compound	case	method	remark	result
a Ge vacancy near the interface of SiO2 on Si0.75Ge0.25(110) strained to Si	2.9 Å into the Si0.75Ge0.25 from interface 1, at a site bonded to 1 Ge + 3 Si	HSE06 hybrid DFT	one site in one model; this method missed its lab check	isotropic 29Si hyperfine parameter at the most spin-polarized atom in charge state +1 -171.7 MHz
an O vacancy with added NH near the interface of SiO2 on Si(001) (model 2)	0.2 Å into the amorphous SiO2 from interface 1	HSE06 hybrid DFT	one site in one model; the passivant doesn't stay bonded at the defect; this method missed its lab check	isotropic 29Si hyperfine parameter at the most spin-polarized atom in charge state -1 -287.3 MHz
a C vacancy with 2 N in place of 2 Si beside it near the interface of SiO2 on the polar faces of 4H-SiC	3.8 Å into the 4H-SiC from interface 1, the Si face, (0001), of 4H-SiC against SiO2	HSE06 hybrid DFT	one site in one model; this method missed its lab check	isotropic 29Si hyperfine parameter at the most spin-polarized atom in charge state +1 -258.8 MHz